HSE12s gives ordered FeCoSi0.25Ge0.75 (#2) (remark: doubtful: the cells may be in different spin or electronic states, so their differences needn't come from the stated change) a net magnetic moment of 1.49 μB/atom.

DFT-r2SCAN gives CuAl2-type FeSn2 a net magnetic moment of 0.60 μB/atom.

PBEsol+SOC gives SrCrO2 (#123) (lattice fixed to that of SrCuO2) a net magnetic moment of 0.74 μB/atom.

WC gives Fe3Mo (#223) (remark: doubtful) a net magnetic moment of 1.39 μB/atom.

r2SCAN+rVV10 predicts that NbCr2Se5S (#8) (+1% uniaxial strain parallel to [010]) has a net magnetic moment of 0.58 μB/atom.

WC gives MnTi2Se4 (#12) (spiral magnetic structure, 120° turn angle) a net magnetic moment of 0.00 μB/atom.

DFT-PBEsol predicts that K2CrSe2 (#72) (remark: not the ground state) has a net magnetic moment of 0.80 μB/atom.

DFT-PBEsol predicts that FeNi9Zn2 (#123) (biaxial ε_∥ = -2%, (001) plane) has a net magnetic moment of 0.49 μB/atom.